First-principles data

1. BeNaP (space group P6₃/mmc): GGA-PBEsol mean atomic volume 16.9 Å^3/atom
2. rutile germanium dioxide, +1.6% strain applied along the [110] axis: revM11 calculated smallest direct gap 9.562 eV [experimental value: unstrained GeO2 (rutile, P42/mnm): band gap 4.68 eV]
3. NbTl₂FrS₄ (space group I4̄2m), +0.8% strain applied along the [110] axis: GGA-PBEsol (remark: without LO-TO splitting) highest Γ-point phonon frequency 420 cm^-1
4. ZnPdRuY₂ (space group Imm2): r²SCAN density of states within about 0.2 eV of the Fermi energy 0.512 states/eV per atom
5. LaAgO (space group P4/nmm): HISS second-order elastic constant C44 13.68 GPa, Poisson's ratio (Voigt–Reuss–Hill average) 0.310, speed of sound (longitudinal, polycrystalline) 3.737 km/s, aggregate shear-wave velocity VS 1.962 km/s, θD from the mean sound velocity 233.8 K
6. Al₂CoFe (space group Fm3̄m), under 5 GPa pressure: r²SCAN density of states within about 0.2 eV of the Fermi energy 0.666 states/eV per atom, average band velocity magnitude at EF 3.675 10⁵ m/s, Voigt–Reuss–Hill shear modulus 151.7 GPa, VRH-averaged elastic modulus E 369.8 GPa, second-order elastic constant C11 388.0 GPa, second-order elastic constant C12 135.2 GPa
7. MoZrS₄ (space group Cm): r2SCAN+D3(BJ) enthalpy of formation -1.24 eV atom⁻¹
8. InHf₂N (space group R3m): PET-OMat-S (machine-learned potential) compression modulus 140 GPa
9. MgZn2In2Se6 (space group P1), +2% biaxial strain in the (100) plane: revPBE0 calculated smallest direct gap 2.642 eV
10. Pd₃W (space group P6₃/mmc), constrained to the WRh₃ lattice: HSE (remark: without LO-TO splitting) highest Γ-point phonon frequency 256 cm^-1
11. ZnLiAsO₄ (space group I4̄): GGA-PBEsol directionally averaged hole effective mass (harmonic mean) 3.100 mₑ, Voigt–Reuss–Hill shear modulus 21.30 GPa, VRH-averaged elastic modulus E 56.92 GPa, second-order elastic constant C11 75.27 GPa, second-order elastic constant C12 41.21 GPa
12. SnInNaF₆ (space group P312), +1% biaxial (0001) strain at constant perpendicular cell length: mTASK calculated smallest direct gap 5.934 eV
13. ordered Cd₀.₄Hg₀.₄Zn₀.₂Se (space group Cm), +0.75% (001) biaxial strain: r²SCAN minimum optical phonon frequency ω_min at the Γ point (imaginary modes negative) 21.04 cm^-1
14. stannite copper zinc germanium sulfide: r2SCAN+rVV10 enthalpy of formation -0.62 eV atom⁻¹
15. Ta2AgAl (space group I4/mmm): SevenNet-l3i5 (machine-learned potential) second-order elastic constant C44 68.68 GPa, Poisson's ratio (Voigt–Reuss–Hill average) 0.395
16. ordered In₀.₅Ga₀.₅S₀.₂₅Te₀.₇₅ (space group P3m1), +1.5% (0001) biaxial strain: r2SCAN+D4 calculated Eg 0.47 eV
17. Nb₂VCN₂ (space group I4/mmm): HISS density of states within about 0.2 eV of the Fermi energy 0.303 states/eV per atom
18. indium niobate (InNbO₄) (space group P2/c), applied [100]–[010] shear of +3%: HSE06+BSE binding energy of the first direct exciton 0.564 eV, lowest dipole-allowed exciton energy 4.550 eV, RI at 589 nm (incl. excitons) 2.301
19. ordered Sr₀.₅Ca₀.₅Br (space group R3̄m), +3% strain applied along the [11̄00] axis: PET-OMat-S (machine-learned potential) mean atomic volume 43.5 Å^3/atom
20. RhZrP (space group F4̄3m): GGA-PBEsol total (electronic + ionic) dielectric constant 21.8
21. Pb₇Y₄Ge (space group Cm): MACE-MPA-0 (machine-learned potential) enthalpy of formation -0.38 eV atom⁻¹
22. Y₂GeS (space group R3̄m): LDA mean atomic volume 21.7 Å^3/atom
23. ordered Hf₀.₇₅Ti₀.₂₅NBr (space group Pm): r2SCAN+D3(BJ) mean nearest-neighbour (NN) distance of titanium for a coordination number of 4 2.029 angstrom, mean nearest-neighbour (NN) distance of hafnium for a coordination number of 4 2.127 angstrom
24. MnIr5 (space group Cmmm): MACE-MPA-0 (machine-learned potential) (remark: without LO-TO splitting) highest Γ-point phonon frequency 205 cm^-1